First-principles data

Within LDA, a neutral vacancy on the manganese sublattice (V_Mn) in tetragonal MgMnSi (P4/nmm) (vs. pure elements, 24 atoms/cell) (remark: doubtful: it includes the strain energy of another functional's geometry) is found to have an E_form of 1.6 eV. A neutral carbon-on-germanium antisite defect (C_Ge) (site 5 of 6) in triclinic Sn2Si5CGe6 (P1) (vs. pure elements, 28 atoms/cell) was studied in vdW-DF2 (remark: doubtful: it includes the strain energy of another functional's geometry), where its E_form equals 0.7 eV.